{"compound": "Ba₂SrRuO₆", "space_group": "I4/m", "system": "(001)-plane biaxial strain: -1.5%", "method": "r2SCAN", "remark": "not the ground state", "lattice constant a [Å]": 5.887, "lattice constant c [Å]": 8.787, "density ρ [g/cm^3]": 6.099, "mean nearest-neighbor separation [Å]": 2.124, "shortest center-to-vertex distance in the Ru coordination polyhedron [Å]": 1.891, "distance from ruthenium to the furthest atom in its first coordination sphere [Å]": 1.966}
{"compound": "Y₃Ru₂In", "space_group": "P4/mmm", "method": "PBEsol", "lattice constant a [Å]": 3.429, "lattice constant c [Å]": 10.80, "density ρ [g/cm^3]": 7.628, "mean nearest-neighbor separation [Å]": 2.957}
{"compound": "Sr₂MnSnO₆", "space_group": "I4/m", "system": "(001)-plane biaxial strain: +2.4%", "method": "HSE06", "lattice constant a [Å]": 5.640, "lattice constant c [Å]": 7.777, "density ρ [g/cm^3]": 5.972, "mean nearest-neighbor separation [Å]": 2.065, "shortest center-to-vertex distance in the O coordination polyhedron [Å]": 1.874, "distance from oxygen to the furthest atom in its first coordination sphere [Å]": 2.076}
{"compound": "Cd₃Se₂Te", "space_group": "P3m1", "system": "(0001)-plane biaxial strain: +3%", "method": "HSE06", "lattice constant a [Å]": 4.578, "lattice constant c [Å]": 21.25, "density ρ [g/cm^3]": 5.362, "mean nearest-neighbor separation [Å]": 2.708, "shortest center-to-vertex distance in the Cd coordination polyhedron [Å]": 2.670, "distance from cadmium to the furthest atom in its first coordination sphere [Å]": 2.856}
{"compound": "Cu₂ZnGeTe₄", "space_group": "I4̄", "system": "(001)-plane biaxial strain: -1%", "method": "r2SCAN", "lattice constant a [Å]": 5.962, "lattice constant c [Å]": 12.12, "density ρ [g/cm^3]": 5.976, "mean nearest-neighbor separation [Å]": 2.572, "shortest center-to-vertex distance in the Te coordination polyhedron [Å]": 2.548, "distance from tellurium to the furthest atom in its first coordination sphere [Å]": 2.639, "experiment": "unstrained Cu2ZnGeTe4 (stannite, I-42m): density = 6.067 g/cm³ (300 K, X-ray)"}
{"compound": "SrCuH₃", "space_group": "Cmc2₁", "system": "external pressure of 10 GPa", "method": "r2SCAN", "lattice constant a [Å]": 4.775, "b-axis length [Å]": 10.08, "lattice constant c [Å]": 4.345, "density ρ [g/cm^3]": 4.898, "mean nearest-neighbor separation [Å]": 1.749, "shortest center-to-vertex distance in the H coordination polyhedron [Å]": 1.585}
{"compound": "TiNi₅", "space_group": "Cmmm", "system": "uniaxial strain ε = -1% along [001]", "method": "r2SCAN", "lattice constant a [Å]": 3.543, "b-axis length [Å]": 10.61, "lattice constant c [Å]": 3.527, "density ρ [g/cm^3]": 8.554, "mean nearest-neighbor separation [Å]": 2.471, "shortest center-to-vertex distance in the Ni coordination polyhedron [Å]": 2.448}
{"compound": "6H-silicon carbide", "space_group": "P6₃mc", "method": "r2SCAN", "lattice constant a [Å]": 3.078, "lattice constant c [Å]": 15.11, "density ρ [g/cm^3]": 3.222, "mean nearest-neighbor separation [Å]": 1.885, "shortest center-to-vertex distance in the Si coordination polyhedron [Å]": 1.884, "distance from silicon to the furthest atom in its first coordination sphere [Å]": 1.894, "experiment": "a = 3.073, c = 15.118 Å (6H), density = 3.21 g/cm³ (6H, calculated from cell, X-ray)"}